The etch step (*Si)SiCl3 + *Ge-Cl → *Si-*Ge + SiCl4(g), where the two that stay were already bonded before the step (SiCl4 leaving, with a neighbour's Cl; once the site has reacted with 2 Cl2) on Si0.5Ge0.5(100)-2×1 with one Cl saturating the dangling bond of each dimer atom (at the Si that starts bonded to Cl at 2.05, Cl at 2.05, Cl at 2.06 and Si at 2.46 Å, whose 2.46 Å bond breaks, 1.22 nm² cell) was studied in r²SCAN+rVV10 (remark: includes the strain of a crowded layer; may include the relief of strain in an etched pit; one random arrangement of the alloy), where its zero-point energy change of reaction, to the separated products equals -0.04 eV. Within harmonic transition-state theory on r²SCAN+rVV10//rev-vdW-DF2, SiH2Cl2* dissociation to SiHCl2* and H* on the Co/Si-terminated CoSi(100) surface at a preadsorbed PF3 coverage of 4.3 nm⁻² (1.17 nm² cell) (remark: the same calculation in rev-vdW-DF2 missed its lab check on clean surfaces' barriers; the slab's lower magnetic state isn't used) is found to have a log10 of the forward rate coefficient in s⁻¹ at 200 °C of 12.3, a log10 of the forward rate coefficient in s⁻¹ at 300 °C of 12.5, a log10 of the forward rate coefficient in s⁻¹ at 400 °C of 12.6, a log10 kb (s⁻¹ per site, unit coverages) at 300 °C of 11.1 and a log₁₀ of the reaction probability per gas-surface collision at 300 °C, without blocking by the layer of 0.0. Within DD-RSH-CAM, boron incorporated on the tellurium sublattice in Bi3SbTe6 (R-3m) (an ordered alloy, on the 3a site with 6 Bi neighbours at a mean 3.26 Å) (remark: a charge may not be stable; a further charge may be stable; this method missed its lab check) is found to have a highest stable charge q of 5 e and a lowest charge state that is stable of -3 e. aqueous scission of the Ge-Ge bond in GeH-Ge by OH⁻ at the corner of a 10-atom germanium cage terminated with H, a cluster model of Ge (111) (3 further explicit waters, etchant at 1 mol/L, direct path with no adduct) was studied in ωB97M-V/SMD//B3LYP-D4 (remark: this method missed its lab check), where its electronic energy of the entrance-channel complex relative to the separated-reactant asymptote equals -30.6 kJ/mol, its electronic energy of the reaction intermediate (bond broken, new group bound to the centre) relative to the isolated reactants equals 15.9 kJ/mol, its TS2 electronic energy (H transfer, vs. free reactants) equals 72.0 kJ/mol and its ΔE_elec of the product complex vs. separated reactants equals -0.5 kJ/mol.